Computed values

crystal	symmetry	case	method	remark	result
WMn2	Fd-3m	-	PBEsol+DMFT	-	max. long-lived d moment (PM state) 0.410 μB; largest instantaneous d-shell moment m$_{inst}$ 2.026 μB; quasiparticle mass renormalization 1.399
ilmenite NiTiO3	R-3	-1% uniaxial strain along [0001]	PBEsol+DMFT	not the ground state	max. long-lived d moment (PM state) 1.853 μB; largest instantaneous d-shell moment m$_{inst}$ 1.897 μB
TaVIr10	C2/m	-	PBEsol+DMFT	-	max. long-lived d moment (PM state) 0.093 μB; largest instantaneous d-shell moment m$_{inst}$ 1.795 μB; quasiparticle mass renormalization 1.018
PdCuSbO	P4/nmm	-	PBEsol+DMFT	-	max. long-lived d moment (PM state) 0.331 μB; largest instantaneous d-shell moment m$_{inst}$ 0.847 μB; quasiparticle mass renormalization 1.557
Au$_5$Mn	P$\bar{6}$2m	-	PBEsol+DMFT	-	max. long-lived d moment (PM state) 3.939 μB; largest instantaneous d-shell moment m$_{inst}$ 4.015 μB
AlZn$_2$V	P4/mmm	-	PBEsol+DMFT	-	max. long-lived d moment (PM state) 0.308 μB; largest instantaneous d-shell moment m$_{inst}$ 1.951 μB; quasiparticle mass renormalization 1.341
CrK$_2$H$_5$	P4/mmm	-	PBEsol+DMFT	-	max. long-lived d moment (PM state) 3.322 μB; largest instantaneous d-shell moment m$_{inst}$ 3.494 μB
ZnAuTi$_2$	I4/mmm	-	PBEsol+DMFT	-	max. long-lived d moment (PM state) 0.396 μB; largest instantaneous d-shell moment m$_{inst}$ 1.724 μB; quasiparticle mass renormalization 1.395